| formula | symmetry | system | theory | mean radial displacement of the defect's first coordination shell (positive outward) [Å] | maximum atomic displacement in the host lattice [Å] |
|---|---|---|---|---|---|
| SnSi3Ge4 | Pm | neutral Ge-on-Si antisite (next to 1 Ge and 3 Si), 32-atom cell | GGA-PBE | 0.046 | 0.049 |
| MnGa4 | Im-3m | neutral Mn vacancy, 30-atom cell | GGA-PBEsol | -0.098 | 0.129 |
| NbTiB₄ | P6/mmm | neutral Nb vacancy (VNb), 24 atoms per supercell | r2SCAN meta-GGA | -0.038 | 0.040 |
| ordered Ga₀.₇₅Al₀.₂₅As₀.₅Sb₀.₅ | Pmm2 | neutral As vacancy (VAs) (next to 2 Al and 2 Ga), 32 atoms per supercell | GGA-PBE | -0.190 | 0.633 |
| zinc-blende BP | F-43m | neutral P-on-B antisite, 54-atom cell | r2SCAN meta-GGA | 0.205 | 0.205 |
| GdYSb2 | R-3m | neutral Y vacancy, 28-atom cell | GGA-PBE | -0.014 | 0.035 |
| Cr₂CdS₄ thiospinel | - | neutral Cr antisite on the Cd site (CrCd), 28 atoms per supercell | r2SCAN meta-GGA | -0.108 | 0.135 |
| Ni₂YB₂C | I4/mmm | neutral C vacancy (VC), 30 atoms per supercell | GGA-PBEsol | 0.103 | 0.103 |
| K2Sb4S7 | C2/c | neutral S vacancy (site 1 of 4), 26-atom cell | r2SCAN meta-GGA | -0.295 | 0.565 |
| ordered Ge₁.₅Si₁.₅N₄ | P-6 | neutral Si vacancy (VSi), 28 atoms per supercell | r2SCAN meta-GGA | 0.132 | 0.266 |
| ordered WS₀.₅Se₁.₅ | P-3m1 | neutral W vacancy (VW) (next to 6 Se), 36 atoms per supercell | PBE+D3(BJ) | -0.073 | 0.083 |
| B1 TaC | - | neutral Ta vacancy (VTa), 32 atoms per supercell | r2SCAN meta-GGA | 0.026 | 0.074 |
| Bi₂Te₂Se | R3m | neutral Te antisite on the Se site (TeSe), 35 atoms per supercell | PBE+D3(BJ) | 0.077 | 0.078 |
| orthorhombic tridymite (SiO₂) | C222₁ | neutral Si vacancy (VSi), 36 atoms per supercell | GGA-PBEsol | -0.236 | 0.968 |
| MoB₄ | Immm | neutral Mo vacancy (VMo), 25 atoms per supercell | GGA-PBE | -0.055 | 0.087 |
| ordered W₀.₂₅Mo₀.₇₅Te₂ | Imm2 | neutral Mo vacancy (VMo) (site 1 of 2), 24 atoms per supercell | rev-vdW-DF2 | -0.075 | 0.126 |
| ordered Ge₀.₇₅Si₀.₂₅O₂ | Immm | neutral Ge vacancy (VGe) (site 2 of 2), 36 atoms per supercell | GGA-PBE | 0.076 | 0.114 |
| ZnSiO3 | C2/m | neutral O vacancy (next to 3 Si and 1 Zn), 30-atom cell | GGA-PBEsol | -0.112 | 0.603 |
| YB₆ | Pm-3m | neutral Y vacancy (VY), 28 atoms per supercell | GGA-PBEsol | -0.009 | 0.012 |
| HfMoPb2S4 | P-6m2 | neutral Hf vacancy, 32-atom cell | GGA-PBEsol | -0.085 | 0.178 |
| ordered Hg₀.₇₅Zn₀.₂₅Se₀.₅Te₀.₅ | P1 | neutral Hg vacancy (VHg) (next to 1 Se and 3 Te), 32 atoms per supercell | r2SCAN meta-GGA | -0.327 | 0.399 |
| Ge11Si | P3m1 | neutral Si-on-Ge antisite (site 7 of 11), 36-atom cell | GGA-PBEsol | -0.040 | 0.042 |
| Sc3Al2N5 | R-3m | neutral Al-on-Sc antisite (site 2 of 2), 40-atom cell | GGA-PBE | -0.068 | 0.084 |
| La7RuPdTe2 | Cm | neutral Ru-on-La antisite (site 1 of 7), 33-atom cell | DFT-LDA | -0.391 | 0.794 |